DFT results

crystal; symmetry; system; theory; remark; isotropic ⁸⁷Sr hyperfine coupling a [MHz]; axial ⁸⁷Sr hyperfine coupling b (A∥ = a + 2b) [MHz]
o-HfO2; Pca2_1, #29; Sr at the Hf position next to Ta at the Hf position, charge -2, spin 1/2, about C1 symmetry, nucleus: Sr with 8 O at 2.27 to 3.05 Å, part of the defect, 3.7 Å from the atom with the most spin; PBEsol on HSE06 geometries; "the electron may be partly the host's own; the isotropic part lacks core polarization"; -0.08; -0.10